DFT results

Ba$_2$BiCl (space group R-3m) by r2SCAN+rVV10 -> highest ²⁰⁹Bi NQR frequency 30.0 MHz